DFT results

[DD-PBE0] an interstitial O2 molecule in amorphous In-Zn oxide (In:Zn = 1:5) (remark: a learned potential made the glass; not checked against measurements, and a related check on crystals missed; the sites that gave a value needn't be typical): standard deviation over sites beside voids of the transition level (0/-2) = 0.31 eV, standard deviation over sites beside voids of the transition level (0/-1) = 0.35 eV
[rev-vdW-DF2] OCCHCO on Ru(10-11) (remark: this method missed its lab check): formation energy (against H2O(g), CH4(g) and H2(g)) = 2.62 eV